With r2SCAN+rVV10, we obtain for a gain peak (mostly the twist of CH2 bonded to C and O) in the infrared difference spectrum (after less before, reacting groups only, field normal to the surface, 20 cm-1 line width) of the step O-HfCl3* + glycol → O-HfCl2(OCH2CH2OH)* + HCl (earlier: HfCl4 binds at O-H and loses Cl as HCl) on α-cristobalite SiO2(101) surface with 4.9 single silanol groups per nm² (cell covering 1.6 square nanometres) (remark: such values missed their lab check in r2SCAN+rVV10; the product may have lower forms) a harmonic frequency of 1296 cm⁻¹. Calculations on a gain peak (mostly the O-H stretch of hydrogen-bonded OH bonded to two Al and Zn) in the infrared difference spectrum (after less before, reacting groups only, field normal to the surface, 20 cm-1 line width) of the step O-SiMe3* + ZnEt2 → O-ZnEt* + SiMe3Et (earlier: SiMe3(NMe2) binds at O-H and loses NMe2 as HNMe2) on hydroxylated α-Al2O3(0001) with a bridging OH density of 15.3 nm⁻² (cell covering 1.4 square nanometres) with r2SCAN+rVV10 (remark: such values missed their lab check in r2SCAN+rVV10; the product may have lower forms) yield a harmonic frequency of 3516 cm⁻¹.